First-principles data

Within HSE12, SnTe2 (P63mc) is found to have a near-Fermi-level density of states (DOS, window half-width ≈ 0.4 eV) of 0.255 states/eV per atom.
Within PBEsol, a neutral V vacancy in V2W3N5 (P-6m2) (40-atom cell) is found to have a near-Fermi-level density of states (DOS, window half-width ≈ 0.4 eV) of 0.457 states/eV per atom.